Simulation summary

HSE06 hybrid DFT predicts that Zn hopping between interstitial positions in w-aluminum nitride (path: the lowest for long-range travel within one plane, charge 0) (remark: a rival form or path lies close; not checked against measurements) has an activation volume for migration (positive when the barrier increases with pressure) of 1.6 Å³, a strain derivative of the migration barrier for biaxial strain in the (001) plane (tensile positive) of 17 meV/%, a minimum strain derivative of the migration barrier over orientations, uniaxial stress along [100] (tensile strain positive) of -5 meV/% and a largest (most positive) strain coefficient of the migration energy among orientations, under uniaxial tension along [100] of 28 meV/%.